Computed values

compound & system & theory & remark & log10 of the reaction probability at 250 °C \\
\hline
bare Mo(110) & reaction GaCl3 → Ga* + Cl* + Cl* + Cl* (in which further bonds part too), 1.12 nm² cell, gas at 10 Pa & transition-state theory on rev-vdW-DF2//r²SCAN+rVV10 & this method missed its lab check on sticking probabilities; a lower, reacted state exists; an upper limit; no saddle was found & 0.0 \\